Computed values

According to DFT (r2SCAN), monoclinic Ga₂NiMnSr [C2, monoclinic] has a magnetization M of 0.69 μB/atom.
According to DFT-PBEsol, tetragonal NiCoFeMn [I4̄m2, tetragonal] (under 12 GPa) has a magnetization M of 0.92 μB/atom. In the lab, NiCoFeMn (fcc, Fm-3m) at ambient pressure shows a saturation moment per atom of 0.19 μB (as-cast, not at 0 K).
At the DFT-PBEsol level, cubic Zn₃CoLa [Pm3̄m, cubic] (under 15 GPa) (remark: doubtful) shows a magnetization M of 0.00 μB/atom.
According to hybrid DFT (HSE06), orthorhombic IrCo₅Ti₆ [Immm, orthorhombic] ([010] axis strained uniaxially by +1%) has a magnetization M of 0.45 μB/atom.
At the DFT-PBEsol level, tetragonal Au₄Ni₃ [I4/mmm, tetragonal] (spins antiparallel between neighbouring (110) planes) shows a magnetization M of 0.00 μB/atom.
At the hybrid DFT (HSE06) level, beta-cobalt tetraborate (spins antiparallel between neighbouring (001) planes) shows a magnetization M of 0.00 μB/atom.
According to hybrid DFT (HSE06), monoclinic NiLaBaSbO₆ [Cm, monoclinic] (with the lattice vectors of BaLaNiBiO₆) has a magnetization M of 0.20 μB/atom.
At the hybrid DFT (HSE06) level, tetragonal NiAg₉Ta₂ [I4/mmm, tetragonal] (I4/mmm site ordering, fraction of unlike pairs = 67%) shows a magnetization M of 0.34 μB/atom.